First-principles data

G0W0 from r2SCAN (with r2SCAN's spin-orbit coupling added) predicts that CdGa2Se4 (I4/m) has a calculated least direct gap by G0W0 with spin-orbit coupling of 2.47 eV and a calculated excess of the least direct gap over the band gap by G0W0 with spin-orbit coupling of 0.24 eV.
G0W0 from r2SCAN (with r2SCAN's spin-orbit coupling added) predicts that Ag2SnTe2S (Cmc21) has a calculated least direct gap by G0W0 with spin-orbit coupling of 0.45 eV and a calculated excess of the least direct gap over the band gap by G0W0 with spin-orbit coupling of 0.00 eV.
G0W0 from r2SCAN (with r2SCAN's spin-orbit coupling added) gives tetragonal ordered AlAs$_{0.5}$P$_{0.5}$ (P$\bar{4}$m2, tetragonal) a calculated least direct gap by G0W0 with spin-orbit coupling of 2.44 eV and a calculated excess of the least direct gap over the band gap by G0W0 with spin-orbit coupling of 0.21 eV.
G0W0 from r2SCAN gives rhombohedral Ca$_3$SiN$_3$ (R$\bar{3}$, rhombohedral) a calculated least direct gap by G0W0 with spin-orbit coupling of 1.55 eV and a calculated excess of the least direct gap over the band gap by G0W0 with spin-orbit coupling of 0.15 eV.
G0W0 from r2SCAN (with r2SCAN's spin-orbit coupling added) predicts that CsCd2I5 (P21/m) has a calculated least direct gap by G0W0 with spin-orbit coupling of 3.87 eV and a calculated excess of the least direct gap over the band gap by G0W0 with spin-orbit coupling of 0.00 eV.
G0W0 from r2SCAN (with r2SCAN's spin-orbit coupling added) gives tetragonal InMg$_2$LiTe$_4$ (I$\bar{4}$2m, tetragonal) a calculated least direct gap by G0W0 with spin-orbit coupling of 3.03 eV and a calculated excess of the least direct gap over the band gap by G0W0 with spin-orbit coupling of 0.00 eV.
G0W0 from r2SCAN (with r2SCAN's spin-orbit coupling added) gives cubic Zn$_2$Ge$_3$O$_8$ (P4$_3$32, cubic) a calculated least direct gap by G0W0 with spin-orbit coupling of 5.32 eV and a calculated excess of the least direct gap over the band gap by G0W0 with spin-orbit coupling of 0.07 eV.
G0W0 from r2SCAN (with r2SCAN's spin-orbit coupling added) gives orthorhombic ZnCd$_2$Se$_3$ (Imm2, orthorhombic) a calculated least direct gap by G0W0 with spin-orbit coupling of 1.77 eV and a calculated excess of the least direct gap over the band gap by G0W0 with spin-orbit coupling of 0.00 eV.
G0W0 from r2SCAN (with r2SCAN's spin-orbit coupling added) predicts that MgAl2GeN4 (I-42m) has a calculated least direct gap by G0W0 with spin-orbit coupling of 5.40 eV and a calculated excess of the least direct gap over the band gap by G0W0 with spin-orbit coupling of 0.00 eV.
G0W0 from r2SCAN gives NaScSi2O6 (C2/c) a calculated least direct gap by G0W0 with spin-orbit coupling of 8.70 eV and a calculated excess of the least direct gap over the band gap by G0W0 with spin-orbit coupling of 0.00 eV.
G0W0 from r2SCAN (with r2SCAN's spin-orbit coupling added) predicts that rutile stannic oxide (P4$_2$/mnm, tetragonal) has a calculated least direct gap by G0W0 with spin-orbit coupling of 3.32 eV and a calculated excess of the least direct gap over the band gap by G0W0 with spin-orbit coupling of 0.00 eV.
G0W0 from r2SCAN gives cubic Sc$_4$C$_3$ (I$\bar{4}$3d, cubic) a calculated least direct gap by G0W0 with spin-orbit coupling of 0.99 eV and a calculated excess of the least direct gap over the band gap by G0W0 with spin-orbit coupling of 0.00 eV.
G0W0 from r2SCAN (with r2SCAN's spin-orbit coupling added) predicts that monoclinic PbRbAsO$_4$ (P2$_1$/m, monoclinic) has a calculated least direct gap by G0W0 with spin-orbit coupling of 5.19 eV and a calculated excess of the least direct gap over the band gap by G0W0 with spin-orbit coupling of 0.03 eV.
G0W0 from r2SCAN (with r2SCAN's spin-orbit coupling added) predicts that monoclinic ordered CaSiAs$_{0.5}$P$_{1.5}$ (C2, monoclinic) has a calculated least direct gap by G0W0 with spin-orbit coupling of 2.50 eV and a calculated excess of the least direct gap over the band gap by G0W0 with spin-orbit coupling of 0.23 eV.
G0W0 from r2SCAN (with r2SCAN's spin-orbit coupling added) predicts that monoclinic ZrRb$_2$Te$_3$ (P2$_1$/c, monoclinic) has a calculated least direct gap by G0W0 with spin-orbit coupling of 0.93 eV and a calculated excess of the least direct gap over the band gap by G0W0 with spin-orbit coupling of 0.00 eV.
G0W0 from r2SCAN predicts that sinoite (disilicon dinitride oxide) has a calculated least direct gap by G0W0 with spin-orbit coupling of 7.60 eV and a calculated excess of the least direct gap over the band gap by G0W0 with spin-orbit coupling of 0.00 eV.
G0W0 from r2SCAN (with r2SCAN's spin-orbit coupling added) predicts that scheelite-type zirconium orthogermanate has a calculated least direct gap by G0W0 with spin-orbit coupling of 6.54 eV and a calculated excess of the least direct gap over the band gap by G0W0 with spin-orbit coupling of 0.15 eV.
G0W0 from r2SCAN (with r2SCAN's spin-orbit coupling added) predicts that orthorhombic SrTeO$_4$ (strontium tellurate) (Pbcn, orthorhombic) has a calculated least direct gap by G0W0 with spin-orbit coupling of 5.44 eV and a calculated excess of the least direct gap over the band gap by G0W0 with spin-orbit coupling of 0.01 eV.
G0W0 from r2SCAN (with r2SCAN's spin-orbit coupling added) predicts that monoclinic aluminium niobate has a calculated least direct gap by G0W0 with spin-orbit coupling of 6.15 eV and a calculated excess of the least direct gap over the band gap by G0W0 with spin-orbit coupling of 0.21 eV.
G0W0 from r2SCAN (with r2SCAN's spin-orbit coupling added) gives svabite (calcium arsenate fluoride) a calculated least direct gap by G0W0 with spin-orbit coupling of 7.52 eV and a calculated excess of the least direct gap over the band gap by G0W0 with spin-orbit coupling of 0.05 eV.
G0W0 from r2SCAN (with r2SCAN's spin-orbit coupling added) gives orthorhombic ordered Ga$_{0.5}$Al$_{0.5}$I$_2$ (Pnna, orthorhombic) a calculated least direct gap by G0W0 with spin-orbit coupling of 5.25 eV and a calculated excess of the least direct gap over the band gap by G0W0 with spin-orbit coupling of 0.00 eV.
G0W0 from r2SCAN (with r2SCAN's spin-orbit coupling added) gives orthorhombic KBrO$_4$ (potassium perbromate) (Pnma, orthorhombic) a calculated least direct gap by G0W0 with spin-orbit coupling of 7.90 eV and a calculated excess of the least direct gap over the band gap by G0W0 with spin-orbit coupling of 0.05 eV.
G0W0 from r2SCAN (with r2SCAN's spin-orbit coupling added) predicts that triclinic SnZr$_3$O$_8$ (P1, triclinic) has a calculated least direct gap by G0W0 with spin-orbit coupling of 5.52 eV and a calculated excess of the least direct gap over the band gap by G0W0 with spin-orbit coupling of 0.02 eV.
G0W0 from r2SCAN gives monoclinic MgCaF$_4$ (C2/c, monoclinic) a calculated least direct gap by G0W0 with spin-orbit coupling of 11.89 eV and a calculated excess of the least direct gap over the band gap by G0W0 with spin-orbit coupling of 0.04 eV.